DFT results

[DFT-LDA] B1 sodium iodide, +2.4% biaxial strain parallel to (110): theoretical smallest direct gap = 3.690 eV; vs observed: unstrained NaI (rock salt, Fm-3m): band gap 5.9 eV (mostly low-temperature values)
[PBE0@PBE] SnGeSi2O8 (Pmmm), +3% biaxial strain parallel to (001): theoretical smallest direct gap = 3.933 eV
[r2SCAN meta-GGA] SnSi7 (Amm2), -1% biaxial strain parallel to (001): theoretical smallest direct gap = 0.529 eV
[HSE06@PBE] Cd2SeTe (R3m), +2% biaxial strain parallel to (0001): theoretical smallest direct gap = 0.774 eV